Calculated properties

PmTeCl [P4/nmm] | r2SCAN+rVV10 | formation energy -2.21 eV per atom